r2SCAN+rVV10 predicts that AsH3 adsorbate on a bare α-Al2O3(0001) slab (coverage 0.73 per nm², intact) has a minimum As-Al distance between adsorbate As and surface Al of 2.56 Å and a maximum change in As–H bond length upon adsorption of -0.017 Å.

r²SCAN gives an In atom (bonded to 6 O; 2.62 Å from the defect) at an O vacancy holding one H (charge +1; as H on metal; the missing O was bonded to 2 In and 2 Zn; nearest metals Zn at 1.8 Å, Zn at 1.9 Å, In at 2.2 Å, In at 2.6 Å and Ga at 3.4 Å) in a-InGaZnO (In:Ga:Zn = 2:1:2) (remark: not checked against measurements; a learned potential made the glass; without the cell's charged background, about 0.2 eV higher per unit of positive charge; with the core hole its sign may differ) a ΔE_B(In 1s, initial state) with respect to the pristine-film In average of 0.26 eV and a ΔE_B(In 1s, initial state) with respect to the same site in the defect-free cell of 0.26 eV.

r²SCAN gives interstitial H diffusion in orthorhombic iridium monosilicide (Pnma, no. 62) (at the highest saddle for diffusion in three dimensions, H next to 1 Ir and 2 Si) a Bader charge on H of -0.08 e and a hydrogen atomic volume V from Bader partitioning of 2.9 Å3.

LAK on r2SCAN geometries gives an O atom (bonded to 3 In and 1 Zn at 2.00 to 2.49 Å) in amorphous In-Ga-Zn oxide (In:Ga:Zn = 10:1:1) (defect-free, quenched sample 1) (remark: such values missed their lab check; a learned potential made the glass) an oxygen-17 quadrupolar coupling C_Q of 1.62 MHz.

r²SCAN predicts that an O atom (of a hydroxyl; neighbours Zn at 1.98 Å (which has 4 O), In at 2.17 Å (5 O), Zn at 2.33 Å (5 O); H at 0.996 Å; 1.0 Å from the defect) at interstitial H (charge +1; as a hydroxyl; nearest metals Zn at 2.5 Å, In at 2.6 Å, Zn at 2.6 Å, Zn at 2.6 Å and Zn at 2.6 Å) in amorphous oxide of In and Zn in the atomic ratio 1:3 (remark: such values missed their lab check; a learned potential made the glass) has an oxygen-17 quadrupolar coupling C_Q of -4.66 MHz and an EFG asymmetry parameter η of 0.66.

ωB97M-V//ωB97X-D3(BJ) gives the gas-phase dissociation Fe(C4H6)(CO) → Fe(CO) + 1,3-C4H6 (ligand: butadiene) (remark: not checked against measurements; spin-contaminated; a ground state's spin is unsure) a BDE at 0 K of 2.33 eV.

RPBE at r2SCAN's lattice gives interstitial N in beta-silicon nitride (charge +1, C1 symmetry, local vibrational mode: the highest of 2, mainly a stretch of N-N) (remark: the structure may be metastable in r2SCAN) an ω_harm of 1541 cm⁻¹.

ωB97M-V//ωB97X-D3(BJ) gives gaseous Ru(C2H4)(CO)2 (name: dicarbonyl(ethylene)ruthenium) an E(cation, optimized) − E(cation, neutral geometry) of -1.14 eV and a ΔE_relax (anion, neutral geometry → anion geometry) of -0.80 eV.

r2SCAN+SOC predicts that rhombohedral Pb2 Rh3 Se2 (R-3m, no. 166) (r2SCAN structure) has a ρ₀λ product along a (constant mean free path approximation) of 23.7 ×10⁻¹⁶ Ω m², a ρ₀λ product along c (constant mean free path approximation) of 33.4 ×10⁻¹⁶ Ω m² and a ρλ (constant λ, from direction-averaged σ) of 26.2 ×10⁻¹⁶ Ω m².

r²SCAN gives the asymmetric 27.8° grain boundary (2 -8 7)/(-10 4 1) (Σ13) in CsCl-type NiAl (remark: not checked against measurements) a specific grain boundary energy of 1.36 J/m².

ωB97X-D3(BJ) predicts that the product complex of the gas-phase reaction Si(CH3)3(NHSi(CH3)3) + Si(O)(OSiH3)3 → Si(CH2)(CH3)2(NHSi(CH3)3) + Si(OH)(OSiH3)3 (doublet; second reactant: a molecular model of a non-bridging oxygen, which is an Si-O radical; surface modeled: silica) has an entropy change from the isolated reactants at 298 K and 1 bar of -226.7 J/(mol K), a total Hirshfeld charge of the reactant 1 fragment of 0.28 e and a sum of atomic spin populations over the first reactant of 0.97.

HSE06 (partly with r2SCAN force constants) + T-matrix and Boltzmann transport predicts that interstitial Si in germanium (charge +2, no free-carrier scattering, 1e20 defects/cm³) (remark: the same calculation in r2SCAN missed its lab check on dopants that give free carriers; from a small supercell, whose images affect the defect strongly) has a lattice thermal conductivity (T = 300 K, boundary mean free path Λ_b = 20 nm) of 6.60 W/(m·K), a lattice thermal conductivity (T = 300 K, boundary mean free path Λ_b = 100 nm) of 12.7 W/(m·K) and a lattice thermal conductivity (T = 300 K, boundary mean free path Λ_b = 1000 nm) of 23.5 W/(m·K).

LC-ωPBE-D3(BJ)/SMD//B3LYP-D4 predicts that the aq. reaction producing CH3Cl + Si(OH)4 from H2O + Si(OH)3(CH2Cl) (undissociated molecules at 1 mol/L in pure water, no explicit solvent) (remark: checked against only a few measurements) has a change in Gibbs energy on reaction at 25 °C of -108.2 kJ/mol.

rev-vdW-DF2 gives the reaction TiCpCl3(g) + 15/2 [AlH(CH3)2]2(g) → Al3Ti(s) + AlCp(g) + 10 Al(CH3)3(g) + AlCl3(g) + 15/2 H2(g) (remark: this method missed its lab check, putting depositions too far uphill) an electronic energy of reaction of 5.80 eV, a reaction free energy ΔG(T = 200 °C, p_i = 1 bar for each gas) of -2.21 eV, a reaction free energy ΔG(T = 300 °C, p_i = 1 bar for each gas) of -3.73 eV and a reaction free energy ΔG(T = 400 °C, p_i = 1 bar for each gas) of -5.25 eV.

RPBE//rev-vdW-DF2 gives SiHI* → SiI* + H* on the Si-terminated tetragonal WSi2(112) surface (remark: not checked against measurements) a Δ_rE for separately adsorbed species of -0.27 eV.

scalar-relativistic CCSD(T) gives the oxygen–iron neutral-atom pair in isolation (lowest electronic state found, classical scattering by the repulsive part of the potential, by centre-of-mass energy) (remark: not checked against measurements) a transport cross section at 100 eV of 1.94 Å², a transport cross section at 300 eV of 1.15 Å², a transport cross section at 1000 eV of 0.585 Å² and a transport cross section at 3000 eV of 0.252 Å².

scalar-relativistic ωB97M-V predicts that the nickel–rhenium neutral-atom pair in isolation (lowest electronic state found, spin-unrestricted) (remark: unlike r2SCAN's) has a number of excess majority-spin electrons at a distance of 1.4 Å of 3.

DD-PBE0 on HSE06 geometries gives a F atom occupying an O lattice site neighboring a missing O atom in monoclinic HZO (Pc, no. 7) (polar orthorhombic phase, Hf and Zr in alternate (001) planes, charge 0, spin 1/2, on the O site with 2 Hf and 1 Zr at a mean 2.11 Å and the O site with 2 Hf and 2 Zr at a mean 2.19 Å, about C1 symmetry, nucleus: Zr with 6 O at 2.05 to 2.27 Å, 3.53 Å from the atom with the most spin) (remark: not checked against measurements) a ⁹¹Zr quadrupole coupling constant C_Q of -22.0 MHz.

LDA gives halite-type Al0.67Sc0.33N with yttrium replacing 4.17% of the host cations (stress-free, one quasi-random Al30Sc16Y2N48 cell) (remark: the same calculation in HSE06 missed its lab check) a calculated energy band gap (counting any defect levels) of 0.93 eV.

r²SCAN predicts that the Σ27 (552)[1-10] symmetric tilt grain boundary in fcc Cu has a distance from the centre of the largest interstitial void to the nearest atomic nucleus of 2.00 Å.

PBE0-D3(BJ)//ωB97X-D3(BJ) predicts that the gas-phase dissociative electron attachment e⁻ + Hacnac → CH3NHC(CH)CH3⁻ + CH3CO (parent molecule: 4-methylamino-3-penten-2-one) (remark: not checked against measurements) has a 0 K thermochemical threshold energy of 4.02 eV.

HSE06 ΔSCF predicts that a Si atom (bonded to 4 O at 1.61 to 1.64 Å; 1.4 Å into the amorphous SiO2 from the interface) in a stack of unstrained Si0.25Ge0.75(001) with an overlayer of SiO2 (remark: atoms' shifts narrowly missed their lab check; one small model of the interface; the alloy is an ordered stand-in; the frozen core made Si's shifts 12% too large in test molecules; includes this model's interface dipole) has a Si 2p binding energy shift relative to the average inside the Si0.25Ge0.75 layer of 3.43 eV.

r2SCAN + Boltzmann transport with a constant mean free path gives La3TiBi5 (P63/mcm) (r2SCAN structure) (remark: this method missed its lab check; without dispersion, so weakly bound layers or chains may lie too far apart; the mean Hall coefficient's sign depends on the scattering that is assumed; so anisotropic that a polycrystal's value can lie far from the mean) a weak-field ordinary Hall coefficient at 295 K with the magnetic field along the a axis of 7.52 ×10⁻¹⁰ m³/C, a low-field ordinary Hall coeff. (295 K, B ∥ c, n-type negative) of -23.4 ×10⁻¹⁰ m³/C and a low-field ordinary Hall constant at 295 K, averaged over field directions (positive if hole-like) of -2.80 ×10⁻¹⁰ m³/C.

ωB97X-D3(BJ) gives gaseous BH2Me (name: methylborane) a B partial atomic charge (Hirshfeld) of 0.17 e, a net Hirshfeld charge on each monatomic H ligand of the central B of -0.06 e and a net Hirshfeld charge on the Me ligand of -0.05 e.